DFT results

Pt3Pd3Nb2 in Pmmm, orthorhombic, superlattice with a 1 + 1 repeat by DFT-r2SCAN -> mean distance from Pt to its 12 nearest neighbours 2.799 Å
PtNiCo4 in P2_1/m, monoclinic, superlattice with a 4 + 4 repeat by DFT-PBEsol -> mean distance from Pt to its 12 nearest neighbours 2.559 Å, mean distance from Ni to its 12 nearest neighbours 2.496 Å
PtPdMo in Cmme, orthorhombic, superlattice with a 2 + 2 repeat by DFT-r2SCAN -> mean distance from Pt to its 12 nearest neighbours 2.792 Å